| Crystal | Case | Method | Remark | Initial-state O 1s binding-energy shift (relative to its element's mean in the defect-free film) [eV] | Initial-state O 1s binding-energy shift (relative to the same atom without the defect) [eV] |
|---|---|---|---|---|---|
| a-In–Ga–Zn–O with cation ratio In:Ga:Zn = 1:2:1 | O atom (bonded to 2 Ga and 1 Zn; 2.76 Å from the defect) at interstitial H (charge -1; as a hydroxyl; nearest metals Zn at 2.5 Å, Ga at 2.5 Å, Ga at 2.6 Å, Zn at 2.9 Å and Ga at 3.1 Å) | r²SCAN | not checked against measurements; a learned potential made the glass; it may ionize in a larger cell; metals trap two of the electrons, and in HSE06 such forms are almost never as stable as charge +1; includes a lasting rearrangement of the glass; without the cell's charged background, about 0.2 eV higher per unit of positive charge; with the core hole its sign may differ | -0.23 | -0.23 |
| amorphous Ga-Zn mixed oxide with a molar Ga-to-Zn ratio of 2:1 | O atom (bonded to 1 Ga and 2 Zn; 2.98 Å from the defect) at interstitial H (charge -1; as H on metal; nearest metals Ga at 1.6 Å, Zn at 1.8 Å, Zn at 3.0 Å, Ga at 3.4 Å and Ga at 3.4 Å) | r²SCAN | not checked against measurements; a learned potential made the glass; usually not the lowest form at this charge; without the cell's charged background, about 0.2 eV higher per unit of positive charge; with the core hole its sign may differ | -0.65 | -0.23 |
| amorphous In-Ga mixed oxide with a molar In-to-Ga ratio of 1:5 | O atom (bonded to 3 Ga; 3.04 Å from the defect) at an O vacancy (charge +2; the missing O was bonded to 3 Ga; nearest metals Ga at 1.9 Å, Ga at 1.9 Å, Ga at 2.0 Å, Ga at 3.5 Å and Ga at 3.6 Å) | r²SCAN | not checked against measurements; a learned potential made the glass; without the cell's charged background, about 0.2 eV higher per unit of positive charge; with the core hole its sign may differ | 0.10 | 0.42 |
| amorphous Ga-Zn oxide (Ga:Zn = 1:1) | O atom (bonded to 2 Ga and 1 Zn; 3.34 Å from the defect) at interstitial H (charge -1; as a hydroxyl; nearest metals Zn at 2.4 Å, Ga at 2.5 Å, Ga at 2.6 Å, Zn at 2.7 Å and Ga at 3.0 Å) | r²SCAN | not checked against measurements; a learned potential made the glass; metals trap two of the electrons; includes a lasting rearrangement of the glass; without the cell's charged background, about 0.2 eV higher per unit of positive charge; with the core hole its sign may differ | 0.00 | -0.17 |
| amorphous In-Zn mixed oxide with a molar In-to-Zn ratio of 1:2 | O atom (bonded to 4 Zn; 2.92 Å from the defect) at interstitial H (charge -1; as H on metal; nearest metals Zn at 1.6 Å, In at 2.2 Å, Zn at 2.4 Å, In at 3.1 Å and Zn at 3.1 Å) | r²SCAN | not checked against measurements; a learned potential made the glass; usually not the lowest form at this charge; without the cell's charged background, about 0.2 eV higher per unit of positive charge; with the core hole its sign may differ | 0.53 | 0.05 |
| amorphous In-Ga-Zn oxide (In:Ga:Zn = 3:1:1) | O atom (bonded to 3 Ga; 3.03 Å from the defect) at an O vacancy holding one H (charge -1; as H on metal; the missing O was bonded to 2 In and 2 Zn; nearest metals Zn at 1.7 Å, Zn at 1.9 Å, In at 2.4 Å, Zn at 2.5 Å and Ga at 3.2 Å) | r²SCAN | not checked against measurements; a learned potential made the glass; it may ionize in a larger cell; metals trap two of the electrons, and in HSE06 such forms are almost never as stable as charge +1; includes a lasting rearrangement of the glass; without the cell's charged background, about 0.2 eV higher per unit of positive charge; with the core hole its sign may differ | 0.76 | 0.03 |
| a-In–Ga–Zn–O with cation ratio In:Ga:Zn = 2:1:3 | O atom (neighbours Zn at 2.08 Å (which has 4 O), In at 2.11 Å (4 O), In at 2.11 Å (5 O), In at 2.35 Å (6 O); 1.98 Å from the defect) at an O vacancy (charge +2; the missing O was bonded to 2 In and 2 Zn; nearest metals Zn at 2.1 Å, In at 2.3 Å, In at 2.3 Å, Zn at 2.4 Å and Zn at 3.5 Å) | r²SCAN | not checked against measurements; a learned potential made the glass; without the cell's charged background, about 0.2 eV higher per unit of positive charge; with the core hole its sign may differ | 0.20 | 0.59 |
| amorphous In-Zn mixed oxide with a molar In-to-Zn ratio of 1:3 | O atom (bonded to 2 In and 3 Zn; to 1 In and 3 Zn without the defect; 3.81 Å from the defect) at interstitial H (charge -1; as a hydroxyl; nearest metals In at 2.6 Å, Zn at 2.7 Å, In at 2.7 Å, Zn at 2.9 Å and Zn at 2.9 Å) | r²SCAN | not checked against measurements; a learned potential made the glass; it may ionize in a larger cell; metals trap two of the electrons, and in HSE06 such forms are almost never as stable as charge +1; includes a lasting rearrangement of the glass; without the cell's charged background, about 0.2 eV higher per unit of positive charge; with the core hole its sign may differ | -0.02 | 0.17 |